Ir2Cu3Al3 in P-6m2, at 2 GPa / GGA-PBE / change in volume -1.267 %
In2GaSeS3 in No. 156, 4.5 GPa / PBE+D3(BJ) / change in volume -8.867 %
ZnNiPCl in No. 119, 1.5 GPa / GGA-PBE / change in volume -1.806 %
Sr2VSnS6 in No. 164, 4.5 GPa / GGA-PBEsol / change in volume -8.378 %
Si2SeCTe5 in No. 156, 1 GPa / rev-vdW-DF2 / change in volume -2.308 %
CdI2-type PdTe2, 1.5 GPa / GGA-PBE / change in volume -2.570 %
HfVO4 in No. 123, 6 GPa / GGA-PBEsol / change in volume -2.094 %
CuSbSe2 in No. 160, 2 GPa / GGA-PBE / change in volume -4.982 %
CdZn3S2Se2 in P3m1, at 6 GPa / GGA-PBE / change in volume -8.333 %
Zr2Ge2TeO in No. 99, 7.5 GPa / GGA-PBE / change in volume -6.300 %
AgLiSb2F12 in No. 166, 10 GPa / GGA-PBEsol / change in volume -16.18 %
h-BN, 1 GPa / r²SCAN+rVV10 / change in volume -2.326 %